{"compound": "bare Cu(111) surface", "system": "reaction [C7H7N]H* + Ru(EtCp)2 → [C7H7N]Ru(EtCp)* + EtCpH (Ru(EtCp)2 = bis(ethylcyclopentadienyl)ruthenium) at a full inhibitor layer of p-toluidine (bound by toluidine → C7H8N* + ½ H2; 4.0 per nm²), less one molecule per cell,, 1.48 nm² cell, gas at 10 Pa", "method": "transition-state theory on optB88-vdW//r²SCAN+rVV10", "remark": "not checked against measurements; a lower path may exist; a spectator ligand has slipped on or left its metal; with estimated vibrations", "base-10 logarithm of the unimolecular rate constant from the adsorbed state in s⁻¹ at 250 °C": -6.6}
{"compound": "model of the native oxide film on cobalt, wurtzite CoO(0001) with bridging OH at a surface density of 5.7 nm⁻²", "system": "reaction HfCp2Me2 → Hf(C5H5)2Me* + Me* (HfCp2Me2 = bis(cyclopentadienyl)dimethylhafnium), 1.40 nm² cell, gas at 10 Pa", "method": "transition-state theory on optB88-vdW//r²SCAN+rVV10", "remark": "r2SCAN+rVV10 missed its lab check on sticking probabilities; a lower path may exist; this method nearly closes the oxide's gap", "base-10 logarithm of the unimolecular rate constant from the adsorbed state in s⁻¹ at 250 °C": 8.0}